Calculated properties

Q: What does SG4 give for Hg2SnSiAs4 in I-4?
A: The second-order elastic constant C<sub>44</sub> is 35.11 GPa, the ν<sub>H</sub> is 0.316, the speed of sound (longitudinal, polycrystalline) is 3.753 km s⁻¹, the transverse acoustic velocity v<sub>T</sub> in polycrystalline form is 1.949 km s⁻¹ and the Debye temperature from elastic constants is 219.6 K.

Task: estimate the PBEsol result for In7P4As2Sb in R3m.
Answer: second-order elastic constant C<sub>44</sub> 23.92 GPa, ν<sub>H</sub> 0.300, Vickers hardness (empirical model) 4.064 GPa, speed of sound (longitudinal, polycrystalline) 4.264 km s⁻¹, transverse acoustic velocity v<sub>T</sub> in polycrystalline form 2.278 km s⁻¹ and Debye temperature from elastic constants 251.2 K

Task: estimate the PET-OMat-S (machine-learned potential) result for tetragonal palladium silicide (Pd<sub>2</sub>Si) in P4/nmm, tetragonal.
Answer: second-order elastic constant C<sub>44</sub> 33.08 GPa, ν<sub>H</sub> 0.377, speed of sound (longitudinal, polycrystalline) 4.951 km s⁻¹, transverse acoustic velocity v<sub>T</sub> in polycrystalline form 2.199 km s⁻¹ and Debye temperature from elastic constants 300.4 K
As measured, Pd2Si (P-62m) has a Debye temperature of 337 K (calorimetric, low-temperature specific heat).

Q: What does EAM (force field) give for rhombohedral CuPd<sub>3</sub>Ni<sub>4</sub> in R-3m, rhombohedral?
A: The second-order elastic constant C<sub>44</sub> is 42.17 GPa, the ω<sub>max</sub>(Γ) of the simulation cell is 275.2 cm⁻¹, the mixing energy relative to PdNi and CuNi in the R-3m structure is 3.726 meV per atom, the ν<sub>H</sub> is 0.347, the speed of sound (longitudinal, polycrystalline) is 4.506 km s⁻¹ and the transverse acoustic velocity v<sub>T</sub> in polycrystalline form is 2.181 km s⁻¹.

Q: What does PET-OMat-S (machine-learned potential) give for rhombohedral Al<sub>5</sub>P<sub>4</sub>As in R3m, rhombohedral?
A: The second-order elastic constant C<sub>44</sub> is 40.23 GPa, the ν<sub>H</sub> is 0.259, the Vickers hardness (empirical model) is 6.859 GPa, the speed of sound (longitudinal, polycrystalline) is 7.340 km s⁻¹, the transverse acoustic velocity v<sub>T</sub> in polycrystalline form is 4.187 km s⁻¹ and the Debye temperature from elastic constants is 499.1 K.

Task: estimate the PET-OMat-S+D3(BJ) (machine-learned potential) result for rhombohedral Cs<sub>4</sub>BeBi<sub>2</sub> in R-3m, rhombohedral.
Answer: second-order elastic constant C<sub>44</sub> 3.96 GPa, ν<sub>H</sub> 0.279, speed of sound (longitudinal, polycrystalline) 1.948 km s⁻¹, transverse acoustic velocity v<sub>T</sub> in polycrystalline form 1.078 km s⁻¹ and Debye temperature from elastic constants 96.30 K

Q: What does PET-MAD-S 1.6+D3(BJ) (machine-learned potential) give for tetragonal YGa<sub>2</sub>AlN<sub>4</sub> in I-4, tetragonal?
A: The second-order elastic constant C<sub>44</sub> is 106.1 GPa, the ν<sub>H</sub> is 0.324, the speed of sound (longitudinal, polycrystalline) is 7.093 km s⁻¹, the transverse acoustic velocity v<sub>T</sub> in polycrystalline form is 3.622 km s⁻¹ and the Debye temperature from elastic constants is 521.5 K.

Q: What does PET-OMat-S (machine-learned potential) give for tetragonal Ca<sub>2</sub>InGaN<sub>2</sub> in P4mm, tetragonal?
A: The second-order elastic constant C<sub>44</sub> is 52.36 GPa, the ν<sub>H</sub> is 0.229, the speed of sound (longitudinal, polycrystalline) is 5.433 km s⁻¹, the transverse acoustic velocity v<sub>T</sub> in polycrystalline form is 3.223 km s⁻¹ and the Debye temperature from elastic constants is 409.3 K.

Q: What does PET-OMat-S (machine-learned potential) give for Hf3Ru2Cu in P4/mmm?
A: The second-order elastic constant C<sub>44</sub> is 68.91 GPa, the ν<sub>H</sub> is 0.303, the speed of sound (longitudinal, polycrystalline) is 4.508 km s⁻¹, the transverse acoustic velocity v<sub>T</sub> in polycrystalline form is 2.396 km s⁻¹ and the Debye temperature from elastic constants is 309.8 K.

Q: What does PET-MAD-S 1.6 (machine-learned potential) give for HfPdCu in I4mm?
A: The second-order elastic constant C<sub>44</sub> is 52.31 GPa and the ν<sub>H</sub> is 0.319.

Q: What does PET-OMat-S (machine-learned potential) give for tetragonal Cu<sub>2</sub>Si in P4/nmm, tetragonal?
A: The second-order elastic constant C<sub>44</sub> is 15.33 GPa, the ν<sub>H</sub> is 0.380, the speed of sound (longitudinal, polycrystalline) is 5.015 km s⁻¹, the transverse acoustic velocity v<sub>T</sub> in polycrystalline form is 2.209 km s⁻¹ and the Debye temperature from elastic constants is 316.5 K.

Task: estimate the PET-MAD-S 1.6 (machine-learned potential) result for trigonal NaIrS<sub>2</sub> in P-3m1, trigonal.
Answer: second-order elastic constant C<sub>44</sub> 37.42 GPa, ν<sub>H</sub> 0.255, speed of sound (longitudinal, polycrystalline) 4.575 km s⁻¹, transverse acoustic velocity v<sub>T</sub> in polycrystalline form 2.625 km s⁻¹ and Debye temperature from elastic constants 331.7 K